First-principles data

According to DFT-LDA, KScCdF6 in P312, #149 has a ΔEf of -3.3 eV/atom.
At the HSE12s level, Hf2B in R-3m, #166 shows an average volume per atom of 16 Å3/atom.